Formula; Space group; Method; Remark; E_form [eV/atom]
Sc4MoWN8; F222; MS-B86bl; -; -0.98
trigonal MgSn2S3; P-3m1, No. 164; PET-MAD-S 1.6 (machine-learned potential); -; -0.80
Hf2Bi; I4/mmm; DFT (PBEsol); -; -0.14
trigonal CrHfAs2; P-3m1, No. 164; SevenNet-0 (machine-learned potential); -; -0.60
rhombohedral Rh3In2S2; R-3m, No. 166; hybrid DFT (HSE06); doubtful: it includes the strain energy of another functional's geometry; -0.72
Pt3Rh; Pm-3m; rSCAN; -; -0.01
rhombohedral LaAu2Al; R-3m, No. 166; rSCAN; doubtful: it includes the strain energy of another functional's geometry; -0.77
cubic CaZnAgIn; F-43m, No. 216; DFT (PBEsol); -; -0.28